DFT results

With BLYP, we obtain for CoGe2 (Fm-3m) (remark: doubtful: it includes the strain energy of another functional's geometry) a total energy with respect to the I4/mcm structure of -92.35 meV per atom.